DFT results

G₀W₀@r2SCAN (with r2SCAN's spin-orbit coupling added) gives Ga4Al2O9 in #12 a calculated direct QP gap (G₀W₀+SOC) of 5.81 eV and a calculated G0W0+SOC direct–fundamental gap difference of 0.06 eV.
G₀W₀@r2SCAN (with r2SCAN's spin-orbit coupling added) predicts that Ag2HgSiTe2Se2 in #5 has a calculated direct QP gap (G₀W₀+SOC) of 0.96 eV and a calculated G0W0+SOC direct–fundamental gap difference of 0.00 eV.
G₀W₀@r2SCAN (with r2SCAN's spin-orbit coupling added) predicts that ZnIn2SnP4 in I-42m has a calculated direct QP gap (G₀W₀+SOC) of 1.45 eV and a calculated G0W0+SOC direct–fundamental gap difference of 0.00 eV.
G₀W₀@r2SCAN (with r2SCAN's spin-orbit coupling added) gives ordered Mg0.25Zn0.75S in #121 a calculated direct QP gap (G₀W₀+SOC) of 4.08 eV and a calculated G0W0+SOC direct–fundamental gap difference of 0.00 eV.
G₀W₀@r2SCAN (with r2SCAN's spin-orbit coupling added) predicts that Ba3(BO3)(PO4) in #186 has a calculated direct QP gap (G₀W₀+SOC) of 5.86 eV and a calculated G0W0+SOC direct–fundamental gap difference of 0.00 eV.
G₀W₀@r2SCAN (with r2SCAN's spin-orbit coupling added) gives ordered Mg0.25Zn0.75Te in #121 a calculated direct QP gap (G₀W₀+SOC) of 2.57 eV and a calculated G0W0+SOC direct–fundamental gap difference of 0.00 eV.
G₀W₀@r2SCAN (with r2SCAN's spin-orbit coupling added) predicts that Zn4V2O9 in #4 has a calculated direct QP gap (G₀W₀+SOC) of 4.60 eV and a calculated G0W0+SOC direct–fundamental gap difference of 0.02 eV.
G₀W₀@r2SCAN (with r2SCAN's spin-orbit coupling added) gives Cd4GeSe6 in #9 a calculated direct QP gap (G₀W₀+SOC) of 1.87 eV and a calculated G0W0+SOC direct–fundamental gap difference of 0.00 eV.